Q: What does DFT-PBEsol give for TaWMoP3 (R3)?
A: The average DOS within approximately ±0.2 eV of the Fermi level is 0.481 states/eV per atom, the shear modulus (VRH average) is 139.7 GPa, the E_Hill is 349.9 GPa, the elastic constant C11 is 345.2 GPa, the elastic constant C12 is 134.9 GPa and the elastic constant C13 is 179.8 GPa.

Task: estimate the optB88-vdW result for B19 VPt.
Answer: average DOS within approximately ±0.2 eV of the Fermi level 1.042 states/eV per atom and ⟨vF⟩ 3.161 10⁵ m/s

Q: What does OFR2 give for SnPbGe3Si3 (Pm) (+1% (001) biaxial strain)?
A: The average DOS within approximately ±0.2 eV of the Fermi level is 0.046 states/eV per atom.

Task: estimate the vdW-DF-cx result for RuPt (P4/mmm).
Answer: average DOS within approximately ±0.2 eV of the Fermi level 1.377 states/eV per atom and ⟨vF⟩ 4.736 10⁵ m/s

Q: What does rev-vdW-DF2 give for Ti2CGe MAX phase (P63/mmc) (+1.5% biaxial strain in the (10-10) plane)?
A: The average DOS within approximately ±0.2 eV of the Fermi level is 0.435 states/eV per atom, the strain energy is 6.207 meV atom⁻¹ and the average of the two in-plane principal stresses (tension taken as positive) is 4.622 GPa.

Task: estimate the r²SCAN+rVV10 result for RuNiCu4 (P4/mmm).
Answer: average DOS within approximately ±0.2 eV of the Fermi level 0.650 states/eV per atom

Task: estimate the DFT-r2SCAN result for BaFeO3 (Pm-3m) (-2.25% (001) biaxial strain).
Answer: average DOS within approximately ±0.2 eV of the Fermi level 0.144 states/eV per atom, spin polarization P close to the Fermi level 48.64 %, maximum spin magnetic moment on a single atom 3.409 Bohr magnetons, strain energy 10.61 meV atom⁻¹ and average of the two in-plane principal stresses (tension taken as positive) -6.453 GPa

Q: What does DFT-r2SCAN give for Nb2VMo (P4/mmm)?
A: The average DOS within approximately ±0.2 eV of the Fermi level is 1.184 states/eV per atom, the ⟨vF⟩ is 4.677 10⁵ m/s, the direction-averaged Drude plasma frequency is 7.551 eV, the Drude plasma frequency for light polarized in the basal plane is 7.498 eV, the intraband plasma frequency ωp (E ∥ c) is 7.654 eV and the direction-averaged ρλ is 5.040 10⁻¹⁶ Ω m².

Q: What does DFT-r2SCAN give for Nb2Mo2CN3 (Pm)?
A: The average DOS within approximately ±0.2 eV of the Fermi level is 0.244 states/eV per atom.

Task: estimate the HSEsol result for MnNi5 (Cmmm).
Answer: average DOS within approximately ±0.2 eV of the Fermi level 0.287 states/eV per atom, spin polarization P close to the Fermi level -24.43 % and maximum spin magnetic moment on a single atom 3.898 Bohr magnetons

Q: What does DFT-r2SCAN give for TaPtRhZn (I-4m2)?
A: The average DOS within approximately ±0.2 eV of the Fermi level is 0.287 states/eV per atom, the ⟨vF⟩ is 3.138 10⁵ m/s, the intraband plasma frequency ωp (E ∥ c) is 3.481 eV and the c-axis resistivity scaling figure of merit (ρ0λ) is 21.31 10⁻¹⁶ Ω m².

Q: What does DFT-r2SCAN give for Ca3Al (P4/mmm) (on the lattice of Ca3Mg) (remark: doubtful)?
A: The average DOS within approximately ±0.2 eV of the Fermi level is 1.215 states/eV per atom.

Q: What does r²SCAN+SOC give for SrAgIn (C2/m)?
A: The average DOS within approximately ±0.2 eV of the Fermi level is 0.510 states/eV per atom.

Q: What does LAK give for Ti2Pd3Ag (P4mm)?
A: The average DOS within approximately ±0.2 eV of the Fermi level is 0.410 states/eV per atom.

Q: What does DFT (LDA) give for Sc3N (P63/mcm)?
A: The average DOS within approximately ±0.2 eV of the Fermi level is 1.403 states/eV per atom.

Task: estimate the DFT-PBEsol result for Ga3AlN3Sb (R3m).
Answer: average DOS within approximately ±0.2 eV of the Fermi level 0.337 states/eV per atom, shear modulus (VRH average) 40.35 GPa, E_Hill 108.9 GPa, elastic constant C11 175.4 GPa, elastic constant C12 104.0 GPa and elastic constant C13 82.73 GPa

Q: What does HSE03 give for Mo2GaC (P-6m2)?
A: The average DOS within approximately ±0.2 eV of the Fermi level is 0.434 states/eV per atom and the ⟨vF⟩ is 4.663 10⁵ m/s.

Q: What does BLYP give for Sc3Ni2Zn (P4/mmm) (-1.2% (100) biaxial strain)?
A: The average DOS within approximately ±0.2 eV of the Fermi level is 0.693 states/eV per atom, the strain energy is 2.377 meV atom⁻¹ and the average of the two in-plane principal stresses (tension taken as positive) is -1.738 GPa.

Task: estimate the HSE12s result for Sr2Al3Ge (R-3m) (on the lattice of Sr2Al3Sn).
Answer: average DOS within approximately ±0.2 eV of the Fermi level 0.374 states/eV per atom

Task: estimate the HLE17 result for Ti2N2S (P-3m1).
Answer: average DOS within approximately ±0.2 eV of the Fermi level 0.042 states/eV per atom

Task: estimate the HSEsol result for TiRh7 (Fm-3m) (+2% (001) biaxial strain).
Answer: average DOS within approximately ±0.2 eV of the Fermi level 0.814 states/eV per atom, strain energy 15.03 meV atom⁻¹ and average of the two in-plane principal stresses (tension taken as positive) 8.644 GPa

Q: What does DFT-r2SCAN give for Ti5NbC3 (P31m)?
A: The average DOS within approximately ±0.2 eV of the Fermi level is 0.797 states/eV per atom.

Task: estimate the DFT-HSE06 result for LaY2In (Pmm2).
Answer: average DOS within approximately ±0.2 eV of the Fermi level 1.009 states/eV per atom and ⟨vF⟩ 2.825 10⁵ m/s

Q: What does DFT-HSE06 give for BaAg2Sn2 (I4/mmm) (+0.75% (100) biaxial strain)?
A: The average DOS within approximately ±0.2 eV of the Fermi level is 0.341 states/eV per atom, the strain energy is 0.908 meV atom⁻¹ and the average of the two in-plane principal stresses (tension taken as positive) is 0.743 GPa.

Q: What does r²SCAN+SOC give for Sc2TiGa (P4/mmm)?
A: The average DOS within approximately ±0.2 eV of the Fermi level is 0.922 states/eV per atom and the ⟨vF⟩ is 3.093 10⁵ m/s.

Q: What does DFT-PBEsol give for Pt5Ga (C2/m)?
A: The average DOS within approximately ±0.2 eV of the Fermi level is 0.893 states/eV per atom, the shear modulus (VRH average) is 62.36 GPa, the E_Hill is 173.0 GPa, the Poisson's ratio (Hill) is 0.387, the longitudinal sound velocity vl (polycrystalline) is 4.173 km s⁻¹ and the vt (polycrystal) is 1.790 km s⁻¹.

Q: What does DFT (LDA) give for SrYPt2 (Amm2)?
A: The average DOS within approximately ±0.2 eV of the Fermi level is 0.461 states/eV per atom, the ⟨vF⟩ is 5.028 10⁵ m/s, the direction-averaged Drude plasma frequency is 3.940 eV and the direction-averaged ρλ is 19.15 10⁻¹⁶ Ω m².

Q: What does DFT-PBEsol give for B27-titanium monoboride?
A: The average DOS within approximately ±0.2 eV of the Fermi level is 0.500 states/eV per atom, the shear modulus (VRH average) is 200.9 GPa, the E_Hill is 461.5 GPa, the Poisson's ratio (Hill) is 0.149, the longitudinal sound velocity vl (polycrystalline) is 10.19 km s⁻¹ and the vt (polycrystal) is 6.549 km s⁻¹.
Experiment gives it a Young's modulus of 467 GPa (whisker).

Q: What does WC give for ZrMg2Ga (I4/mmm)?
A: The average DOS within approximately ±0.2 eV of the Fermi level is 0.982 states/eV per atom and the ⟨vF⟩ is 3.243 10⁵ m/s.

Task: estimate the DFT-r2SCAN result for MgPt4ZnSb (P4/mmm).
Answer: average DOS within approximately ±0.2 eV of the Fermi level 0.271 states/eV per atom

Q: What does TM give for Ti2ZnN (P63/mmc) (-1% biaxial strain in the (0001) plane)?
A: The average DOS within approximately ±0.2 eV of the Fermi level is 0.576 states/eV per atom, the strain energy is 2.861 meV atom⁻¹ and the average of the two in-plane principal stresses (tension taken as positive) is -2.978 GPa.

Q: What does r²SCAN+SOC give for Zr2CSn (R-3m) (keeping the Ti2CSn lattice)?
A: The average DOS within approximately ±0.2 eV of the Fermi level is 0.358 states/eV per atom and the ⟨vF⟩ is 5.625 10⁵ m/s.